[r²SCAN+SOC] Au₂Ca (Imma, no. 74) (remark: not checked against measurements): electron-phonon mass enhancement parameter λ = 0.315, transport electron-phonon coupling constant λtr along a = 0.302, b-axis transport EPC constant = 0.323, transport EPC constant λtr (c axis) = 0.304, Allen-Dynes logarithmic average phonon frequency = 6.74 meV